DFT results

[HSE06 on r²SCAN+rVV10 geometries] parallel-aligned van der Waals bilayer of WSi₂N₄ with an AbBcBbA bottom layer and a BcCaCcB top layer, with -2% biaxial strain applied, stacking notation starts at the bottom, capitals mark anions (remark: not checked against measurements): zone-center VBM energy with the top-side vacuum level set to zero = -5.761 eV, proportion of the valence-band-edge state localised in layer 1 from the bottom = 86 %, proportion of the valence-band-edge state localised in layer 2 from the bottom = 14 %, CBM at K vs. vacuum (top surface) = -2.495 eV, layer 1 character of the conduction-band minimum (bottom layer = 1) = 0.00 %, layer 2 character of the conduction-band minimum (bottom layer = 1) = 100 %
[HSE06 on r²SCAN+rVV10 geometries] 0°-aligned CdBr₂ bilayer with AbC-BcA stacking order, anion positions in capital letters, lowest atomic plane first (remark: not checked against measurements): zone-center VBM energy with the top-side vacuum level set to zero = -7.988 eV, proportion of the valence-band-edge state localised in layer 1 from the bottom = 50 %, proportion of the valence-band-edge state localised in layer 2 from the bottom = 50 %, vacuum-aligned CBM at the Gamma point (top-side vacuum reference) = -3.682 eV, layer 1 character of the conduction-band minimum (bottom layer = 1) = 50 %, layer 2 character of the conduction-band minimum (bottom layer = 1) = 50 %
[HSE06 on r²SCAN+rVV10 geometries] a 4-layer stack of GaSe in AbbA BccB CbbC BccB stacking, sites lettered from the bottom, anions in capitals (remark: not checked against measurements): top of the valence band at 0.08 of the distance from Γ to M referred to the vacuum level above = -5.740 eV, proportion of the valence-band-edge state localised in layer 1 from the bottom = 14 %, proportion of the valence-band-edge state localised in layer 2 from the bottom = 36 %, proportion of the valence-band-edge state localised in layer 3 from the bottom = 36 %, proportion of the valence-band-edge state localised in layer 4 from the bottom = 14 %, vacuum-aligned CBM at the Gamma point (top-side vacuum reference) = -3.607 eV
[rev-vdW-DF2] bilayer van der Waals heterostructure of MgCl₂ on ZrS₂ with parallel AbC BcA stacking, sites labeled bottom to top, uppercase for anions and lowercase for cations, strained to the same lattice parameter (remark: not checked against measurements): VBM relative to the vacuum level above = -6.511 eV, conduction band minimum relative to the top vacuum level = -5.433 eV
[rev-vdW-DF2] bilayer of GaSe-type Ga2SSe (S-Ga-Ga-Se from the bottom) on ZrS2 in AbC AccA stacking, sites labeled bottom to top, uppercase for anions and lowercase for cations, strained to the same lattice parameter (remark: not checked against measurements): VBM relative to the vacuum level above = -5.988 eV, conduction band minimum relative to the top vacuum level = -5.195 eV
[rev-vdW-DF2] HfSe₂-supported HfSSe layer (S-Hf-Se upward) in AbC AcB registry, sites labeled bottom to top, uppercase for anions and lowercase for cations, strained to the same lattice parameter (remark: not checked against measurements): VBM relative to the vacuum level above = -5.561 eV, conduction band minimum relative to the top vacuum level = -5.213 eV
[rev-vdW-DF2] a bilayer of GaSe-type GaInS2 (S-Ga-In-S from the bottom) on ZrS2 in AbC BaaB stacking, sites lettered from the bottom, anions in capitals, strained to a common lattice (remark: not checked against measurements): VBM relative to the vacuum level above = -6.704 eV, conduction band minimum relative to the top vacuum level = -5.856 eV
[rev-vdW-DF2] a 5-layer stack of InSe in AbbA BccB AbbA BccB CaaC stacking, sites lettered from the bottom, anions in capitals (remark: not checked against measurements): VBM relative to the vacuum level above = -5.592 eV, conduction band minimum relative to the top vacuum level = -5.072 eV
[LDA] parallel-aligned van der Waals bilayer of MoSi₂N₄ with an AbBcBbA bottom layer and a BcCaCcB top layer, with -4% biaxial strain applied, stacking notation starts at the bottom, capitals mark anions (remark: not checked against measurements): VBM relative to the vacuum level above = -6.075 eV, conduction band minimum relative to the top vacuum level = -3.449 eV
[LDA] bilayer of H-WSeTe (Se-W-Te from the bottom) in AbA CbC stacking, anion positions in capital letters, lowest atomic plane first (remark: not checked against measurements): VBM relative to the vacuum level above = -4.376 eV, conduction band minimum relative to the top vacuum level = -3.438 eV
[rev-vdW-DF2 with spin-orbit coupling] a bilayer of α-In2Se3-type Ga2Te3 (fourfold side down) on α-In2Se3-type Ga2Te3 (fourfold side up) in AcBbA CbBaC stacking, sites lettered from the bottom, anions in capitals (remark: not checked against measurements; rough, as the gap is nearly or fully closed; a layer's own planes slip at some shifts, so it may keep its form only by symmetry): zone-center VBM energy with the top-side vacuum level set to zero = -5.153 eV, proportion of the valence-band-edge state localised in layer 1 from the bottom = 50 %, proportion of the valence-band-edge state localised in layer 2 from the bottom = 50 %, conduction band edge at M with respect to the vacuum level above the slab = -5.151 eV, layer 1 character of the conduction-band minimum (bottom layer = 1) = 50 %, layer 2 character of the conduction-band minimum (bottom layer = 1) = 50 %
[rev-vdW-DF2] a bilayer of MoSSe (Se-Mo-S from the bottom) on MoSSe (S-Mo-Se from the bottom) in AbA BcB stacking, at -2% biaxial strain, sites lettered from the bottom, anions in capitals (remark: not checked against measurements): VBM relative to the vacuum level above = -6.166 eV, conduction band minimum relative to the top vacuum level = -4.824 eV
[HSE06 on r²SCAN+rVV10 geometries] parallel-stacked bilayer CaBr₂ of CdI₂ type with AbC–AbC layer sequence, anion positions in capital letters, lowest atomic plane first (remark: not checked against measurements): top of the valence band at 0.22 of the distance from Γ to M referred to the vacuum level above = -8.273 eV, proportion of the valence-band-edge state localised in layer 1 from the bottom = 50 %, proportion of the valence-band-edge state localised in layer 2 from the bottom = 50 %, conduction band edge at M with respect to the vacuum level above the slab = -2.161 eV, layer 1 character of the conduction-band minimum (bottom layer = 1) = 50 %, layer 2 character of the conduction-band minimum (bottom layer = 1) = 50 %
[r²SCAN+rVV10] α-In₂Se₃-type monolayer of GaInSeTe₂ with Te-Ga-Se-In-Te stacking from the bottom, polar form = fourfold metal below, reversed form = fourfold metal above, evaluated at the polar form's lattice (remark: not checked against measurements; the reversed form is unstable): top of the valence band at 0.32 of the distance from Γ to M referred to the vacuum level above = -5.106 eV, conduction band edge at M with respect to the vacuum level above the slab = -4.088 eV
[LDA] a bilayer of WSiGeN4 (N-Ge-N-W-N-Si-N from the bottom) on WSi2N4 in AbBcBbA BaAcAaB stacking, sites lettered from the bottom, anions in capitals, strained to a common lattice (remark: not checked against measurements): VBM relative to the vacuum level above = -4.623 eV, conduction band minimum relative to the top vacuum level = -3.409 eV
[optB86b-vdW] a bilayer of WSSe (S-W-Se from the bottom) on WSSe (Se-W-S from the bottom) in AbA BcB stacking, at +2% biaxial strain, sites lettered from the bottom, anions in capitals (remark: not checked against measurements): VBM relative to the vacuum level above = -4.662 eV, conduction band minimum relative to the top vacuum level = -3.875 eV